r2SCAN run on c-Si, gold at a substitutional site complexed with lithium at an interstitial site (Au(Si)–Liᵢ), charge -2, C3v symmetry, atom: the defect's Li, with 1 Au and 9 Si as neighbours finished: largest wavenumber from the one-atom partial Hessian (rest of the lattice frozen) = 474 1/cm, single-atom vibrational frequency along the axis of intermediate stiffness with all other atoms frozen = 382 1/cm, lowest principal Einstein frequency of the atom with the rest of the lattice held fixed = 379 1/cm, Einstein frequency along the stiffest axis (all other atoms fixed, 64-site supercell, single k-point) = 470 1/cm
PBEsol at r2SCAN's lattice run on c-BN, oxygen substitutional on nitrogen complexed with a silicon substitutional on boron (O(N)–Si(B)), charge 0, Cs symmetry, atom: the defect's O, with 2 B and 1 Si as neighbours finished: largest wavenumber from the one-atom partial Hessian (rest of the lattice frozen) = 854 1/cm
r2SCAN run on alpha-GaN, aluminum substitutional on gallium complexed with a native nitrogen interstitial (Al(Ga)–Nᵢ), charge 0, C1 symmetry, atom: the defect's N, with 1 N, 1 Al and 1 Ga as neighbours finished: largest wavenumber from the one-atom partial Hessian (rest of the lattice frozen) = 976 1/cm, single-atom vibrational frequency along the axis of intermediate stiffness with all other atoms frozen = 680 1/cm, lowest principal Einstein frequency of the atom with the rest of the lattice held fixed = 261 1/cm
PBEsol at r2SCAN's lattice run on cubic ZnS, sulfur on the zinc site (S(Zn)), charge 0, C3v symmetry, atom: the defect's S, with 3 S as neighbours (remark: the structure may be metastable in r2SCAN; the structure changed as it relaxed; may depend on the cell's size and k-points) finished: largest wavenumber from the one-atom partial Hessian (rest of the lattice frozen) = 242 1/cm
PBEsol at r2SCAN's lattice run on HfO₂ in Pca2₁, #29, silicon substitutional on hafnium complexed with a titanium substitutional on hafnium (Si(Hf)–Ti(Hf)), charge -1, C1 symmetry, atom: the defect's Si, with 6 O as neighbours finished: Einstein frequency along the stiffest axis (all other atoms fixed, 96-site supercell, single k-point) = 507 1/cm
HSE06 at r2SCAN's lattice run on w-AlN, beryllium substitutional on aluminum complexed with a vacancy on the nitrogen sublattice (Be(Al)–V(N)), charge -1, Cs symmetry, atom: the defect's Be, with 3 N as neighbours finished: largest wavenumber from the one-atom partial Hessian (rest of the lattice frozen) = 670 1/cm
r2SCAN run on cubic Y₂O₃ in Ia3̄, #206, silicon substitutional on yttrium complexed with a native oxygen interstitial (Si(Y)–Oᵢ), charge -1, C1 symmetry, atom: the defect's O, with 1 Si, 3 Y and 6 O as neighbours finished: largest wavenumber from the one-atom partial Hessian (rest of the lattice frozen) = 804 1/cm, single-atom vibrational frequency along the axis of intermediate stiffness with all other atoms frozen = 494 1/cm, lowest principal Einstein frequency of the atom with the rest of the lattice held fixed = 463 1/cm
r2SCAN run on c-In₂O₃, aluminum substitutional on indium complexed with a nitrogen substitutional on oxygen (Al(In)–N(O)), charge +2, C1 symmetry, atom: the defect's Al, with 4 O and 1 N as neighbours finished: largest wavenumber from the one-atom partial Hessian (rest of the lattice frozen) = 488 1/cm, single-atom vibrational frequency along the axis of intermediate stiffness with all other atoms frozen = 460 1/cm, lowest principal Einstein frequency of the atom with the rest of the lattice held fixed = 346 1/cm
HSE06 at r2SCAN's lattice run on baddeleyite (ZrO₂), chlorine substitutional on oxygen complexed with a strontium substitutional on zirconium (Cl(O)–Sr(Zr)), charge +3, at a 3-fold site of O, C1 symmetry, atom: the defect's Cl, with 4 O, 3 Zr and 1 Sr as neighbours finished: Einstein frequency along the stiffest axis (all other atoms fixed, 72-site supercell, single k-point) = 494 1/cm
r2SCAN run on 4H-SiC, oxygen substitutional on carbon complexed with a sulfur substitutional on carbon (O(C)–S(C)), 4H polytype, charge 0, C1 symmetry, atom: the defect's O, with 2 Si as neighbours (remark: the structure may be metastable in r2SCAN) finished: largest wavenumber from the one-atom partial Hessian (rest of the lattice frozen) = 897 1/cm, single-atom vibrational frequency along the axis of intermediate stiffness with all other atoms frozen = 407 1/cm, lowest principal Einstein frequency of the atom with the rest of the lattice held fixed = 270 1/cm
r2SCAN run on alpha-Al₂O₃, silicon substitutional on aluminum complexed with a native oxygen interstitial (Si(Al)–Oᵢ), charge -1, C1 symmetry, atom: the defect's O, with 4 Al and 3 O as neighbours finished: largest wavenumber from the one-atom partial Hessian (rest of the lattice frozen) = 747 1/cm, single-atom vibrational frequency along the axis of intermediate stiffness with all other atoms frozen = 588 1/cm, lowest principal Einstein frequency of the atom with the rest of the lattice held fixed = 561 1/cm
r2SCAN run on diamond-cubic Ge in Fd3̄m, #227, lithium at an interstitial site (Liᵢ), at the measured lattice, charge +1, Td symmetry, atom: the defect's Li, with 10 Ge as neighbours finished: largest wavenumber from the one-atom partial Hessian (rest of the lattice frozen) = 353 1/cm, single-atom vibrational frequency along the axis of intermediate stiffness with all other atoms frozen = 351 1/cm, lowest principal Einstein frequency of the atom with the rest of the lattice held fixed = 347 1/cm
r2SCAN run on 2H-MoS₂, nitrogen substitutional on sulfur complexed with a tantalum substitutional on molybdenum (N(S)–Ta(Mo)), 2H polytype, at the measured lattice, charge -1, Cs symmetry, atom: the defect's N, with 2 Mo and 1 Ta as neighbours finished: largest wavenumber from the one-atom partial Hessian (rest of the lattice frozen) = 587 1/cm, single-atom vibrational frequency along the axis of intermediate stiffness with all other atoms frozen = 567 1/cm, lowest principal Einstein frequency of the atom with the rest of the lattice held fixed = 517 1/cm